(11$\bar{2}$0)-oriented NiAs-type nickel bismuthide surface, 8.2 Å thick by PBEsol → surface energy γ 0.93 J/m^2
Ba$_{2}$HgZnO$_{4}$ (No. 123), neutral O-site vacancy (6-fold site), 32-atom supercell, +2% in-plane biaxial strain, (001)-oriented in the ordered crystal's frame by PBE → computed largest E$_{g}$ near the Fermi energy 0.596 eV, computed HOMO-LUMO energy gap ΔE$_{HL}$ 0.000 eV